Calculated properties

* Y2ZrInC (P4/mmm): GGA-PBEsol DOS within ~0.4 eV of E$_{F}$ 0.442 states/eV per atom
* TiIrRhIn (I-4m2), Nb substituting for Ti, 1 in 8: DFT-LDA DOS within ~0.4 eV of E$_{F}$ 0.442 states/eV per atom
* tetragonal Mg$_{3}$Pt$_{12}$Bi (P4/mmm), substitutional zinc impurity at the platinum site (site 3 of 5), 1 in 24: GGA-PBEsol DOS within ~0.4 eV of E$_{F}$ 0.586 states/eV per atom
* tetragonal PtPd$_{6}$Cu (P4/mmm), neutral antisite copper on the platinum sublattice, 32-atom cell: r2SCAN+SOC DOS within ~0.4 eV of E$_{F}$ 1.294 states/eV per atom
* triclinic Y$_{6}$As$_{2}$PTe$_{3}$ (P$\bar{1}$), substitutional selenium impurity at the tellurium site (site 2 of 2), 1 in 9: r2SCAN+SOC DOS within ~0.4 eV of E$_{F}$ 0.338 states/eV per atom
* hexagonal TiMo$_{2}$GaC$_{2}$ (P6$_{3}$/mmc): DFT-LDA DOS within ~0.4 eV of E$_{F}$ 0.446 states/eV per atom
* Ti2Mo2S7Te (P3m1): r2SCAN+D3(BJ) DOS within ~0.4 eV of E$_{F}$ 0.302 states/eV per atom, spin polarization ratio near the Fermi energy 24.68 %, largest local magnetic moment (spin contribution) 0.520 μ_B
* Pd3Cu3In2 (Pmmm), Pt substituting for Pd (site 2 of 3), 1 in 12: GGA-PBEsol DOS within ~0.4 eV of E$_{F}$ 0.309 states/eV per atom
* orthorhombic Hf$_{2}$ZrIrAu$_{2}$Al$_{3}$ (Amm2), neutral gold vacancy defect, 36-atom cell: r2SCAN+SOC DOS within ~0.4 eV of E$_{F}$ 0.502 states/eV per atom
* tetragonal NbMoO$_{4}$ (I$\bar{4}$m2), neutral oxygen vacancy defect (next to 1 Mo and 2 Nb), 30-atom cell: r2SCAN+rVV10 DOS within ~0.4 eV of E$_{F}$ 0.242 states/eV per atom
* hexagonal ZrSe (P6$_{3}$/mmc): DFT-LDA DOS within ~0.4 eV of E$_{F}$ 0.413 states/eV per atom
* trigonal TaMo$_{2}$ (P$\bar{3}$m1), substitutional manganese impurity at the molybdenum site (next to 2 Mo and 6 Ta), 1 in 24: HSE06 hybrid DFT DOS within ~0.4 eV of E$_{F}$ 0.447 states/eV per atom